HSE06 + one-dimensional multiphonon theory gives interstitial C in monoclinic ZrO2 (P21/c) (net spin 0 μB at charge +2 and 1 μB at charge +1) (remark: one charge is never the lowest (negative U); from an extrapolated curve; other routes probably dominate; depends on where the coupling is taken; such values missed their lab check badly, and real capture can be far faster) a direct multiphonon electron capture cross-section at 300 K, charge state +2 of 1.7e-15 cm², a direct multiphonon electron capture cross-section at 150 K, charge state +2 of 3e-15 cm², a direct multiphonon electron capture cross-section at 450 K, charge state +2 of 1.3e-15 cm², a direct multiphonon electron capture coefficient at 300 K for the defect in charge state +2 of 1.1e-08 cm³/s and an activation energy of the electron capture cross-section near 300 K, charge state +2 of -0.02 eV. HSE06 + one-dimensional multiphonon theory gives Zn on Al's site in α-Al2O3 (R-3c) (net spin 2 μB at charge +1 and 1 μB at charge 0) (remark: the carrier changes its orbital on the way; such values missed their lab check badly, and real capture can be far faster) a hole capture cross section by direct multiphonon emission at 300 K for the defect in charge state 0 of 1.2e-15 cm², a hole capture cross section by direct multiphonon emission at 150 K for the defect in charge state 0 of 1.8e-15 cm², a hole capture cross section by direct multiphonon emission at 450 K for the defect in charge state 0 of 9.4e-16 cm², a nonradiative hole capture coefficient at 300 K, direct multiphonon emission, for a centre initially in charge state 0 of 9.8e-09 cm³/s and a thermal activation energy of σp near 300 K, hole capture by the defect in charge state 0 of -0.02 eV.